Simulation summary

According to PBE+D3(BJ), CdCl2 (R-3m) (+2% biaxial strain in the (0001) plane) has a strain energy of 3.914 meV atom⁻¹ and an average in-plane stress (tensile positive) of 1.224 GPa.
According to GGA-PBEsol, a freestanding sheet of GaInSe2 (ε_biax = +1% in plane) has a strain energy of 1.308 meV atom⁻¹ and a mean in-plane 2D stress (positive = tensile) of 0.773 N/m.